{"compound": "Al5P2Sb3", "space_group": "R3m", "method": "HSE06", "volume per atom [Å³/atom]": 25.6}
{"compound": "Mg2IrPtCu4", "space_group": "I4/mmm", "method": "r2SCAN", "volume per atom [Å³/atom]": 13.4}
{"compound": "Mg3Hf2TiIr3Ga3", "space_group": "Imm2", "method": "vdW-DF2", "volume per atom [Å³/atom]": 17.1}
{"compound": "Ta3C2", "space_group": "P-3m1", "method": "vdW-DF3-opt2", "volume per atom [Å³/atom]": 12.8}
{"compound": "ZnMg", "space_group": "R-3m", "method": "PBEsol", "volume per atom [Å³/atom]": 18.3}
{"compound": "Cs2AuAs", "space_group": "Cmcm", "system": "at 4 GPa", "method": "MACE-MPA-0 (machine-learned potential)", "volume per atom [Å³/atom]": 32.1}
{"compound": "Al4AsSb3", "space_group": "P3m1", "method": "PET-OMat-S (machine-learned potential)", "volume per atom [Å³/atom]": 28.5}
{"compound": "InGaSSe", "space_group": "P63mc", "method": "LDA", "volume per atom [Å³/atom]": 24.1}
{"compound": "Ni2As", "space_group": "Fm-3m", "method": "PBEsol", "volume per atom [Å³/atom]": 13.1}
{"compound": "SbTe5", "space_group": "P2/m", "system": "ε_biax = +1% in the (001) plane", "method": "OFR2", "volume per atom [Å³/atom]": 32.0}
{"compound": "IrCu2Al4", "space_group": "Cmmm", "method": "OFR2", "volume per atom [Å³/atom]": 14.2}
{"compound": "Ca4NBiTe", "space_group": "Cmcm", "method": "PET-OMAD-S (machine-learned potential)", "volume per atom [Å³/atom]": 25.8}
{"compound": "Y2Sc2Ge2N", "space_group": "I4/mmm", "method": "HSE06", "volume per atom [Å³/atom]": 19.9}
{"compound": "Li2SnO3 (lithium stannate)", "space_group": "Cmmm", "method": "WC", "volume per atom [Å³/atom]": 10.8}
{"compound": "InAl6P7", "space_group": "Imm2", "method": "GFN1-xTB (tight binding)", "volume per atom [Å³/atom]": 22.2}
{"compound": "Be3ZnSeTe3", "space_group": "R3m", "method": "PBEsol", "volume per atom [Å³/atom]": 22.2}